DFT results

Crystal	Symmetry	Case	Functional	Remark	Optical ionization energy (vertical) for electron detrapping from charge -2 [eV]
HfZrO4	Pc	Ti on Hf's site, net spin 1 μB at charge -1 and 2 μB at charge -2	HISS	such values missed their lab check	1.92